Compound, Space group, Case, Functional, Remark, Result, measured
ZnMoF6, -, "Fe_{Mo} in a sheet, 1 in 4", HISS, -, ionization energy 8.47 eV, -
monoclinic ScBi3S6, P2_1/m, "neutral V_{Bi} (site 1 of 3), 40-atom cell, from the pure elements", revTPSS, doubtful: it includes the strain energy of another functional's geometry, formation energy 2.68 eV, -
monoclinic LaVO4, -, "S_{O} (site 2 of 4), 1 in 16", LDA, doubtful: it includes the strain energy of another functional's geometry, substitution energy 3.57 eV, -
cubic BaSrCaRuO6, F-43m, -, LDA (VWN), not the ground state; doubtful: it includes the strain energy of another functional's geometry, energy of mixing from Ba2CaRuO6 and Sr2CaRuO6 in the Fm-3m structure 2.833 meV/atom, -
AgAl5, P3m1, -, LDA, -, density of states within about 0.4 eV of the Fermi level 0.365 states/eV per atom, -
(110) tetragonal BeZnTe2 surface, I-42d, 6.2 Å film, PBEsol, -, ionization energy 5.36 eV, -
Ca2Ti2SnO8, C2/m, "(110) surface, 10.5 Å film", HSE06, -, calculated smallest direct gap 4.780 eV, -
tetragonal Cu2HgSnTe4, I-42m, -, r2SCAN, -, lattice constant a 6.258 Å; lattice constant c 12.37 Å, a = 6.191 Å (tetragonal)
rhombohedral InVCGe, R3m, "isolated sheet, 1 layer", LDA, -, calculated band gap 0.00 eV, -
(101) tetragonal VRh surface, P4/mmm, 8.7 Å film, HSE06, -, density of states within about 0.2 eV of the Fermi level 0.771 states/eV per atom, -
A15 Nb3Ge, -, -, PBEsol, -, density of states within about 0.4 eV of the Fermi level 1.112 states/eV per atom, -
NaGeP, P63mc, "(11-20) surface, 9.0 Å film", r2SCAN, -, calculated band gap 0.36 eV, -